DFT results

At the PET-MAD-S 1.6+D3(BJ) (machine-learned potential) level, a 2D form of MgAu2SiS4 (space group Pmn2_1) (1 ML) shows a cleaving energy of 0.41 J/m2.
According to PET-OMat-S+D3(BJ) (machine-learned potential), a 2D form of AgP2BiSe6 (space group R-3) (1 ML) has a cleaving energy of 0.34 J/m2.
According to rev-vdW-DF2, a 2D form of hexagonal MoTe2 (2 ML) has a cleaving energy of 0.35 J/m2.
At the PBE+D3(BJ) level, a 2D form of MgCuClBr3 (space group Cm) (1 ML) shows a cleaving energy of 0.22 J/m2.